{"formula": "KSbS2", "sg": "C2/c", "xc": "PBE", "conduction-band effective mass [m_0]": 0.49}
{"formula": "GaAlAs2", "sg": "P3m1", "xc": "HSE06@PBE", "calculated energy band gap [eV]": 1.6}
{"formula": "TiV2N3", "sg": "I4/mmm", "xc": "PBEsol", "density ρ [g/cm^3]": 6.058, "average nearest-neighbour interatomic distance [Å]": 2.018, "lattice parameter along the a axis [Å]": 2.912, "lattice parameter c [Å]": 12.40, "⟨d⟩ from the V site to its 6 NNs [Å]": 2.063}
{"formula": "CdZn3O4", "sg": "Cm", "case": "+1.5% biaxial strain in the (001) plane", "xc": "SevenNet-l3i5 (machine-learned potential)", "total energy per atom referenced to zero strain [meV/atom]": 2.713, "mean biaxial stress (tension positive) [GPa]": 2.167}